Simulation summary

formula & space group & case & theory & remark & result \\
\hline
Sc6GeSe5 & C2/m & - & r2SCAN+rVV10 & - & magnetization M 0.00 μB per atom \\
V5Al2 & C2/m & - & r²SCAN & - & volumetric mass density 5.18 g/cm3; formation energy with respect to competing phases 88 meV per atom; energy of cohesion 4.56 eV/atom; density of states at the Fermi level 0.58 per eV per atom \\
Ba2GeSe4 & P21/m & - & HSE06 & - & calculated minimum direct band gap 2.41 eV; calculated band gap with SOC 2.34 eV \\
Ti8C4N3 & C2/m & - & r²SCAN & - & elastic shear modulus 182 GPa; Young modulus 439 GPa \\
W7Sb(P2O7)8 & P-1 & - & r2SCAN+U & - & volumetric mass density 4.42 g/cm3; formation energy with respect to competing phases 15 meV per atom \\
Ca5Pb2VBr16 & Cm & - & HSEsol & - & calculated minimum direct band gap 3.63 eV; volumetric mass density 3.97 g/cm3; formation energy with respect to competing phases 18 meV per atom \\
(001)-oriented In6S7 surface & P21/m & - & r2SCAN+rVV10 & may be polar & surface energy γ 0.51 J/m2 \\
Zr2TcOs & Fm-3m & - & r²SCAN & - & average volume per atom 17.5 Å³ per atom \\
LiAg7(P2O7)4 & C2 & - & r²SCAN & - & magnetization M 0.00 μB per atom \\
Zr2GaN & P63/mmc & - & r²SCAN & - & average volume per atom 16.1 Å³ per atom \\
Sr2Ti6O11N2 & C2/m & - & r²SCAN & - & volumetric mass density 4.28 g/cm3; formation energy with respect to competing phases 19 meV per atom; energy of cohesion 6.55 eV/atom \\
CuGe64 & R-3m & - & PBEsol & - & magnetization M 0.00 μB per atom \\
ZrMoN2 & P63/mmc & neutral vacant nitrogen site (Va_N), N-rich conditions & r²SCAN & - & defect formation enthalpy ΔH_f 1.12 eV \\
3C-SiC & F-43m & iridium substitutional on silicon (Ir_Si) & r2SCAN, against HSE06's band edges & - & donor level below the CBM 0.22 eV; depth of the defect's deepest level from the nearer band edge 0.22 eV \\
ScSeI & Pmmn & - & rev-vdW-DF2 & - & formation energy from the elements -1.54 eV/atom \\
Ag3AsSe4 & Pmn21 & - & HSE06 & - & calculated band gap 0.92 eV \\